Computed values

compound, space group, theory, result
Tl6IBr3F2, C2/m, r²SCAN+rVV10, average QTAIM atomic volume of Tl 29.4 Å3; average QTAIM atomic volume of I 42.1 Å3; average QTAIM atomic volume of Br 33.6 Å3; average QTAIM atomic volume of F 15.3 Å3
K2GaP2, P21/c, r²SCAN+rVV10, average QTAIM atomic volume of K 22.7 Å3; average QTAIM atomic volume of Ga 20.2 Å3; average QTAIM atomic volume of P 37.6 Å3
tetragonal La₂ZnTi₂O₈, P-4m2, r2SCAN, average QTAIM atomic volume of La 17.2 Å3; average QTAIM atomic volume of Zn 11.8 Å3; average QTAIM atomic volume of Ti 7.3 Å3; average QTAIM atomic volume of O 14.0 Å3
orthorhombic Ba₃Au₄Ga₄, Immm, r2SCAN, average QTAIM atomic volume of Ba 27.0 Å3; average QTAIM atomic volume of Au 30.2 Å3; average QTAIM atomic volume of Ga 20.6 Å3
Y4PtAg3, Pmm2, r2SCAN, average QTAIM atomic volume of Y 17.2 Å3; average QTAIM atomic volume of Pt 32.2 Å3; average QTAIM atomic volume of Ag 30.3 Å3
C14H13Ag2NO5P2, P-1, r²SCAN+rVV10, average QTAIM atomic volume of Ag 19.0 Å3; average QTAIM atomic volume of C 11.7 Å3; average QTAIM atomic volume of P 3.5 Å3; average QTAIM atomic volume of O 15.7 Å3; average QTAIM atomic volume of N 19.5 Å3; average QTAIM atomic volume of H 6.2 Å3
Ti4Pd, I4/mmm, r2SCAN, average QTAIM atomic volume of Ti 15.0 Å3; average QTAIM atomic volume of Pd 22.5 Å3
orthorhombic V₆PtGa, Amm2, r2SCAN, average QTAIM atomic volume of V 11.7 Å3; average QTAIM atomic volume of Pt 22.4 Å3; average QTAIM atomic volume of Ga 16.8 Å3
hexagonal SrCa₂Zn₆, P6/mmm, r2SCAN, average QTAIM atomic volume of Sr 19.5 Å3; average QTAIM atomic volume of Ca 15.1 Å3; average QTAIM atomic volume of Zn 25.7 Å3
tetragonal Na₂Eu₂Ti₃O₁₀, I4/mmm, r2SCAN, average QTAIM atomic volume of Na 9.2 Å3; average QTAIM atomic volume of Eu 15.2 Å3; average QTAIM atomic volume of Ti 6.7 Å3; average QTAIM atomic volume of O 13.7 Å3
monoclinic CsGeBrF₂, P2₁/m, r²SCAN+rVV10, average QTAIM atomic volume of Cs 37.6 Å3; average QTAIM atomic volume of Ge 20.9 Å3; average QTAIM atomic volume of Br 38.1 Å3; average QTAIM atomic volume of F 17.4 Å3
rhombohedral Sc₄IrPd₂Zn, R-3m, r2SCAN, average QTAIM atomic volume of Sc 10.8 Å3; average QTAIM atomic volume of Ir 27.6 Å3; average QTAIM atomic volume of Pd 24.8 Å3; average QTAIM atomic volume of Zn 21.3 Å3
monoclinic In₆Ga₂Sn, C2/m, r2SCAN, average QTAIM atomic volume of In 26.0 Å3; average QTAIM atomic volume of Ga 21.1 Å3; average QTAIM atomic volume of Sn 28.7 Å3
tetragonal Cu₂NiBS₄, I-4, r2SCAN, average QTAIM atomic volume of Cu 12.8 Å3; average QTAIM atomic volume of Ni 12.0 Å3; average QTAIM atomic volume of B 3.8 Å3; average QTAIM atomic volume of S 20.7 Å3
monoclinic V₂Ni₃Pd₂, C2/m, r2SCAN, average QTAIM atomic volume of V 9.7 Å3; average QTAIM atomic volume of Ni 12.0 Å3; average QTAIM atomic volume of Pd 15.7 Å3
triclinic C₁₈H₁₇BrO₄, P-1, r²SCAN+rVV10, average QTAIM atomic volume of C 10.0 Å3; average QTAIM atomic volume of H 6.0 Å3; average QTAIM atomic volume of O 14.4 Å3; average QTAIM atomic volume of Br 36.6 Å3
ScRhPdGa, I-4m2, r2SCAN, average QTAIM atomic volume of Sc 9.6 Å3; average QTAIM atomic volume of Rh 19.3 Å3; average QTAIM atomic volume of Pd 18.5 Å3; average QTAIM atomic volume of Ga 13.8 Å3
rhombohedral Sc₄CoCu₂Al, R-3m, r2SCAN, average QTAIM atomic volume of Sc 11.7 Å3; average QTAIM atomic volume of Co 23.6 Å3; average QTAIM atomic volume of Cu 21.8 Å3; average QTAIM atomic volume of Al 24.0 Å3
YNiZnGe2, I-4m2, r2SCAN, average QTAIM atomic volume of Y 15.7 Å3; average QTAIM atomic volume of Ni 14.8 Å3; average QTAIM atomic volume of Zn 13.5 Å3; average QTAIM atomic volume of Ge 19.9 Å3
monoclinic Al(OH)₂Br·2H₂O, C2/c, r²SCAN+rVV10, average QTAIM atomic volume of Al 3.1 Å3; average QTAIM atomic volume of O 16.5 Å3; average QTAIM atomic volume of H 2.3 Å3; average QTAIM atomic volume of Br 42.8 Å3
rhombohedral Ba₂Au₆ZnAl, R-3m, r2SCAN, average QTAIM atomic volume of Ba 27.8 Å3; average QTAIM atomic volume of Au 28.0 Å3; average QTAIM atomic volume of Zn 13.8 Å3; average QTAIM atomic volume of Al 6.1 Å3
trigonal calcium bromide chloride, P3m1, r²SCAN+rVV10, average QTAIM atomic volume of Ca 13.5 Å3; average QTAIM atomic volume of Br 40.3 Å3; average QTAIM atomic volume of Cl 34.9 Å3
orthorhombic Fe₂Ni, Cmcm, r2SCAN, average QTAIM atomic volume of Fe 11.2 Å3; average QTAIM atomic volume of Ni 12.3 Å3
hexagonal Pd₆Ga₂Sb, P-62m, r2SCAN, average QTAIM atomic volume of Pd 16.9 Å3; average QTAIM atomic volume of Ga 12.5 Å3; average QTAIM atomic volume of Sb 16.1 Å3